Simulation summary

According to r2SCAN+rVV10, HfOSTi (space group R3m, #160) has a mean atomic volume of 13 A^3/atom.
At the DFT-r2SCAN level, Cs2F5NbO (space group I4mm, #107) shows a mean atomic volume of 22 A^3/atom.